First-principles data

gaseous bis(acetylacetonato)zinc (Zn(acac)2), C atom (bonded to 3 H and C; one of 4 alike), single molecule in vacuum by HSE06 ΔSCF on r2SCAN+rVV10 geometries (remark: its lab check passed, but lacked some of these elements) -> C 1s core-electron binding energy (CEBE) relative to vacuum after calibration to a single measured line 290.66 eV, C 1s core-level shift with respect to C bound to 4 H atoms in gaseous CH4 -0.18 eV
CH3-terminated amorphous SiO2 (4.1 Si-CH3 nm⁻²), surface C atom (bonded to 3 H, and to O of the adsorbate; 0.1 Å below the adsorbate-free surface's top heavy atom) beside reacted H2O2 (split into OH (on Si) and CH4O (with CH3 from the slab, with no bond to the surface)), surface concentration Γ = 0.69 nm⁻² by r2SCAN ΔSCF on r2SCAN+rVV10 geometries (remark: its lab check passed, but had no case like this; one small patch, and a learned potential made the glass; other products may be lower) -> C 1s BE (vs. E_vac of the adsorbate-free surface, one-point calibration to experiment) 291.52 eV
uncovered (111) face of iridium, C atom (bonded to H, N and C, and to Ir of the surface; one of 2 alike) of intact adsorbed pyridine, surface concentration Γ = 0.98 nm⁻² by PBEsol ΔSCF on r2SCAN+rVV10 geometries (remark: its lab check passed, but had no case like this) -> C 1s binding energy (referenced to the Fermi level, calibrated to one measured line) 284.94 eV
Ru(0001), with a quarter layer of O in hcp hollows (2×2), C atom (bonded to 3 H and C; 5.5 Å above the adsorbate-free surface's top heavy atom; one of 3 alike) of intact adsorbed Si(OEt)4, coverage 0.99 per nm² by r2SCAN ΔSCF on r2SCAN+rVV10 geometries (remark: its lab check passed, but had no case like this; the hole is probably overscreened in this small cell; a charge-transfer final state, so the main line may lie higher) -> C 1s binding energy (referenced to the Fermi level, calibrated to one measured line) 286.38 eV
bare monoclinic HfO2(-111), C atom (in C4H10N; bonded to N and 3 C) of reacted SiH2(NHtBu)2 (split into C4H12NSi (on Hf and O) and C4H10N (on Hf)), coverage 0.76 per nm² by r2SCAN ΔSCF on r2SCAN+rVV10 geometries (remark: its lab check passed, but had no case like this; other products may be lower) -> C 1s BE (vs. E_vac of the adsorbate-free surface, one-point calibration to experiment) 290.88 eV
β-Si3N4(0001) with 6.0 NH2 and 6.0 NH per nm², C atom (in C2H11AlHfN3; bonded to 3 H and Al; C-Al 1.97 Å) of the adsorbed product of the step Hf-N-H* + AlMe3 → Hf-N-AlMe2* + CH4 (earlier: HfCl4 binds at N-H and loses Cl as HCl, then NH3 replaces the grafted group's Cl with NH2, releasing HCl (three times)), coverage 0.67 per nm² by HSE06 ΔSCF on r2SCAN+rVV10 geometries (remark: its lab check passed, but had no case like this; the product may have lower forms) -> C 1s BE (vs. E_vac of the adsorbate-free surface, one-point calibration to experiment) 286.83 eV
bare (001) surface of C54-TiSi2, C atom (bonded to H, N and C, and to Si of the surface) of intact adsorbed pyrrole, surface concentration Γ = 0.64 nm⁻² by PBEsol ΔSCF on r2SCAN+rVV10 geometries (remark: its lab check passed, but had no case like this; the thin slab distorts; the surface is metastable, as it has a lower form) -> C 1s binding energy (referenced to the Fermi level, calibrated to one measured line) 285.28 eV
a-Al2O3 with OH coverage of 7.2 nm⁻², C atom (in C6H19AlN3; bonded to 3 H and N; C-N 1.48 Å; one of 2 alike) of reacted Al(NMe2)3 (turned into C6H19AlN3 (with H from the slab, on Al and O)), surface concentration Γ = 0.90 nm⁻² by r2SCAN ΔSCF on r2SCAN+rVV10 geometries (remark: its lab check passed, but had no case like this; one small patch, and a learned potential made the glass; the surface is metastable, as it has a lower form; other products may be lower) -> C 1s BE (vs. E_vac of the adsorbate-free surface, one-point calibration to experiment) 291.86 eV